- tetragonal silver indium selenide(110) surface, 6.6 Å thick film: PBE specific surface energy 0.27 J m⁻²
- Ni3Sn3Bi in Cm, (010) surface, 4.1 Å film: MACE-MPA-0 (machine-learned potential) specific surface energy 0.75 J m⁻²
- beta-silicon nitride(0001) surface, 7.3 Å thick film: PET-OMat-S (machine-learned potential) specific surface energy 2.72 J m⁻²; vs measured: Si3N4 (phase not stated): mean surface energy = 1.8 J/m² (clean powder)
- CoNiSi2(001) surface in P21, #4, 8.8 Å thick film: MACE-MPA-0 (machine-learned potential) specific surface energy 1.46 J m⁻²